compound	space group	method	result
Y₃In₃HfTe₈	R3̄m, #166	r2SCAN+rVV10	nearest neighbours (Hf–Te) 2.93 Å; nearest neighbours (Y–Te) 3.06 Å; nearest neighbours (In–Te) 3.32 Å
U₃MnSb₅	P6₃/mcm, #193	r2SCAN	nearest neighbours (Mn–Sb) 2.87 Å; nearest neighbours (Sb–Sb) 3.08 Å; nearest neighbours (U–Sb) 3.17 Å
Sr₂Pd₃Zn₄Al	P4̄m2, #115	r2SCAN	nearest neighbours (Pd–Zn) 2.56 Å; nearest neighbours (Zn–Al) 2.60 Å; nearest neighbours (Sr–Pd) 3.25 Å
Tl₃Cu₃V₂S₈	C2, #5	r2SCAN	nearest neighbours (V–S) 2.15 Å; nearest neighbours (Cu–S) 2.28 Å; nearest neighbours (Tl–S) 3.06 Å
SrPtN	P42/mmc	r2SCAN	nearest neighbours (Pt–N) 1.91 Å; nearest neighbours (Sr–N) 2.71 Å
Y2Ni3RuP4	P-4m2	r2SCAN	nearest neighbours (Ni–P) 2.25 Å; nearest neighbours (Ru–P) 2.36 Å; nearest neighbours (Y–P) 2.97 Å
La₄AcN₅	Immm, #71	r2SCAN	nearest neighbours (La–N) 2.61 Å; nearest neighbours (Ac–N) 2.68 Å
CeAgVO₅	C2/c, #15	r2SCAN	nearest neighbours (V–O) 1.70 Å; nearest neighbours (Ce–O) 2.15 Å; nearest neighbours (Ag–O) 2.17 Å
AuSnTe₄	P2/m, #10	r2SCAN+rVV10	nearest neighbours (Au–Te) 2.69 Å; nearest neighbours (Te–Te) 2.77 Å; nearest neighbours (Sn–Te) 2.99 Å
CsYb₃Se₄	P6₃/mmc, #194	r2SCAN+rVV10	nearest neighbours (Yb–Se) 2.81 Å; nearest neighbours (Cs–Se) 3.56 Å
MnIF	P2₁/c, #14	r2SCAN+U+rVV10	nearest neighbours (Mn–F) 2.13 Å; nearest neighbours (Mn–I) 2.90 Å
Ca₂In₁₇	R3̄m, #166	r2SCAN	nearest neighbours (In–In) 2.85 Å; nearest neighbours (Ca–In) 3.49 Å